| Formula | Symmetry | Case | Theory | Result |
|---|---|---|---|---|
| WFe | Cmmm | - | HSE06 | lowest optical phonon at the zone centre (negative if imaginary) -32.51 cm⁻¹ |
| Bi3SbS3Te3 | Pm | -0.8% uniaxial strain along [010] | rVV10 | lowest optical phonon at the zone centre (negative if imaginary) -30.83 cm⁻¹ |
| In5P2As3 | I-4m2 | - | vdW-DF2 | lowest optical phonon at the zone centre (negative if imaginary) 42.19 cm⁻¹ |
| TlSiS₃ | P3̄1m | - | LDA | lowest optical phonon at the zone centre (negative if imaginary) 24.01 cm⁻¹ |
| CaIrAu | Imma | - | PBEsol | lowest optical phonon at the zone centre (negative if imaginary) 60.85 cm⁻¹ |
| Zr2MoAu | Fm-3m | +3% biaxial strain in the (001) plane, other dimensions held | r²SCAN | lowest optical phonon at the zone centre (negative if imaginary) 105.7 cm⁻¹ |
| Cu₃PSe₄ | P4̄3m | +1% equibiaxial strain in (001) | SevenNet-l3i5 (machine-learned potential) | lowest optical phonon at the zone centre (negative if imaginary) 38.63 cm⁻¹ |
| Ti₂NiAg | P4mm | - | PBEsol | lowest optical phonon at the zone centre (negative if imaginary) 143.0 cm⁻¹ |
| Al₃P₂As | P4̄m2 | - | r²SCAN | lowest optical phonon at the zone centre (negative if imaginary) 77.29 cm⁻¹; mean lattice thermal conductivity at 300 K 49.14 W/(m K); lattice thermal conductivity across the c axis at 300 K 57.76 W/(m K); lattice thermal conductivity along the c axis at 300 K 31.89 W/(m K); mean lattice thermal conductivity at 300 K with a single isotope of each element 49.14 W/(m K) |
| Fr₂KInH₂F₄ | I4/mmm | - | r²SCAN | lowest optical phonon at the zone centre (negative if imaginary) 47.11 cm⁻¹; mean electronic relative permittivity 2.522; long-wavelength refractive index (mean over directions) 1.588; birefringence (extraordinary less ordinary index) 0.022 |
| LiSi2P3 | Imm2 | +1.5% shear strain between [001] and [100] | r²SCAN | lowest optical phonon at the zone centre (negative if imaginary) 100.1 cm⁻¹ |
| Fe₂Pt | Cmmm | lattice fixed to that of Fe₂Co | MACE-MPA-0 (machine-learned potential) | lowest optical phonon at the zone centre (negative if imaginary) 51.36 cm⁻¹ |
| HfZr₄Ag | P4/mmm | - | r²SCAN | lowest optical phonon at the zone centre (negative if imaginary) 63.00 cm⁻¹ |
| Ca₃Mg₂Cu₂As₄ | P3̄m1 | - | PET-OMAD-S (machine-learned potential) | lowest optical phonon at the zone centre (negative if imaginary) 61.11 cm⁻¹ |
| NaGaSTe | Cc | - | PBEsol | lowest optical phonon at the zone centre (negative if imaginary) 36.87 cm⁻¹; mean electronic relative permittivity 6.027; long-wavelength refractive index (mean over directions) 2.455 |
| NbO₂ | Pa3̄ | - | PBEsol | lowest optical phonon at the zone centre (negative if imaginary) -161.5 cm⁻¹ |
| NaMoCl6 | R-3 | +3% uniaxial strain along [0001] | r²SCAN | lowest optical phonon at the zone centre (negative if imaginary) -381.6 cm⁻¹ |
| Sc₂GaAlN₄ | P4/mmm | pressurized to 1.5 GPa | r²SCAN | lowest optical phonon at the zone centre (negative if imaginary) 112.5 cm⁻¹ |
| VIr₂Rh | P4/mmm | +2% equibiaxial strain in (110) | PBEsol | lowest optical phonon at the zone centre (negative if imaginary) 83.34 cm⁻¹ |
| Mo₄AlPt₃ | Amm2 | - | PBEsol | lowest optical phonon at the zone centre (negative if imaginary) 91.27 cm⁻¹; electron-phonon coupling constant λ 0.471; electrons' mean free path at 300 K 3.650 nm |
| 3R-WS₂ | - | strained +3.6% in shear between [112̄0] and [11̄00] | PET-OMat-S+D3(BJ) (machine-learned potential) | lowest optical phonon at the zone centre (negative if imaginary) 290.1 cm⁻¹ |
| AuPbAs | P3m1 | on the lattice of AuSbAs | r²SCAN | lowest optical phonon at the zone centre (negative if imaginary) 82.57 cm⁻¹ |
| TaVWRu | P4mm | -3% uniaxial strain along [110] | PBEsol | lowest optical phonon at the zone centre (negative if imaginary) 112.4 cm⁻¹ |
| CuAl2-type Ta₂Ni | - | +1.5% equibiaxial strain in (001) | PET-MAD-S 1.6 (machine-learned potential) | lowest optical phonon at the zone centre (negative if imaginary) 102.3 cm⁻¹ |
| ordered Mg₀.₅Cd₀.₅Pt | I4/mmm | - | PBEsol | lowest optical phonon at the zone centre (negative if imaginary) 105.3 cm⁻¹ |
| Ru₂Al₃ | I4/mmm | +2% axial strain along [100] at fixed cross-section | PBEsol | lowest optical phonon at the zone centre (negative if imaginary) 139.0 cm⁻¹ |
| Ba2SrPbPt2O6 | Cm | -0.8% biaxial strain in the (010) plane | PBEsol | lowest optical phonon at the zone centre (negative if imaginary) 34.72 cm⁻¹ |
| Ti₆Al₂O | P3̄m1 | lattice fixed to that of Ti₆In₂O | r²SCAN | lowest optical phonon at the zone centre (negative if imaginary) 93.54 cm⁻¹ |
| MgVO3 | Cmcm | +0.8% biaxial strain in the (100) plane | PBEsol | lowest optical phonon at the zone centre (negative if imaginary) 95.72 cm⁻¹ |
| CaLuSeS | R3m | - | HSE06 | lowest optical phonon at the zone centre (negative if imaginary) 134.3 cm⁻¹ |
| Rh₂PtCu₃ | Amm2 | strained +6.75% in shear between [100] and [010] | r²SCAN | lowest optical phonon at the zone centre (negative if imaginary) 111.0 cm⁻¹ |
| ordered CdSe₀.₂₅Te₀.₇₅ | Cmmm | - | PET-MAD-S 1.6 (machine-learned potential) | lowest optical phonon at the zone centre (negative if imaginary) 12.21 cm⁻¹ |